First-principles data

According to DFT-PBEsol, a neutral chlorine-on-lithium antisite defect (Cl$_{\mathrm{Li}}$) in orthorhombic dilithium iron tetrachloride (Li$_2$FeCl$_4$) in Cmmm (28-atom simulation cell) has a mean outward shift of the defect site's first shell of neighbours of 0.053 Å and a largest shift of a host atom of 3.705 Å.

At the DFT-PBE level, a neutral silver-on-tantalum antisite defect (Ag$_{\mathrm{Ta}}$) in orthorhombic AgTaS$_3$ in Cmcm (30-atom simulation cell) shows a mean outward shift of the defect site's first shell of neighbours of 0.172 Å and a largest shift of a host atom of 0.356 Å.

According to rev-vdW-DF2, a neutral Mo-on-Te antisite (site 5 of 7) in Mo4SeTe7 in P3m1 (36-atom cell) has a mean outward shift of the defect site's first shell of neighbours of -0.183 Å and a largest shift of a host atom of 0.183 Å.

At the DFT-PBEsol level, a neutral vacancy on the silicon sublattice (V$_{\mathrm{Si}}$) (7-fold site) in triclinic Al$_8$C$_3$Si$_3$ in P$\bar{1}$ (28-atom simulation cell) shows a mean outward shift of the defect site's first shell of neighbours of -0.213 Å and a largest shift of a host atom of 0.401 Å.

At the PBE+D3(BJ) level, a neutral Se vacancy in ZrSSe in P-6m2 (24-atom cell) shows a mean outward shift of the defect site's first shell of neighbours of 0.228 Å and a largest shift of a host atom of 0.528 Å.

According to DFT-PBE, a neutral cadmium-on-tellurium antisite defect (Cd$_{\mathrm{Te}}$) (next to 1 Cd and 3 Zn) in trigonal CdZn$_2$Te$_3$ in P3m1 (24-atom simulation cell) has a mean outward shift of the defect site's first shell of neighbours of 0.056 Å and a largest shift of a host atom of 0.145 Å.

According to rev-vdW-DF2, a neutral S vacancy in TaWSSe3 in P3m1 (24-atom cell) has a mean outward shift of the defect site's first shell of neighbours of 0.200 Å and a largest shift of a host atom of 0.365 Å.

At the DFT-PBE level, a neutral vacancy on the oxygen sublattice (V$_{\mathrm{O}}$) (3-fold site) in orthorhombic CdZnSnO$_4$ in Pmma (28-atom simulation cell) shows a mean outward shift of the defect site's first shell of neighbours of -0.094 Å and a largest shift of a host atom of 0.226 Å.

At the DFT-PBEsol level, a neutral tin-on-germanium antisite defect (Sn$_{\mathrm{Ge}}$) (next to 4 Si) in orthorhombic SnSi$_3$Ge$_4$ in Pmm2 (32-atom simulation cell) shows a mean outward shift of the defect site's first shell of neighbours of 0.127 Å and a largest shift of a host atom of 0.129 Å.

According to DFT-PBEsol, a neutral vacancy on the titanium sublattice (V$_{\mathrm{Ti}}$) in orthorhombic barium metatitanate (BaTiO$_3$) in Amm2 (30-atom simulation cell) has a mean outward shift of the defect site's first shell of neighbours of 0.194 Å and a largest shift of a host atom of 0.302 Å.

At the DFT-PBE level, a neutral vacancy on the arsenic sublattice (V$_{\mathrm{As}}$) in tetragonal diiron arsenide (24-atom simulation cell) shows a mean outward shift of the defect site's first shell of neighbours of -0.293 Å and a largest shift of a host atom of 0.588 Å.

At the DFT-r2SCAN level, a neutral vacancy on the aluminum sublattice (V$_{\mathrm{Al}}$) (site 3 of 6) in orthorhombic TaNb$_2$MoAl$_{12}$ in Pmmm (32-atom simulation cell) shows a mean outward shift of the defect site's first shell of neighbours of -0.051 Å and a largest shift of a host atom of 0.145 Å.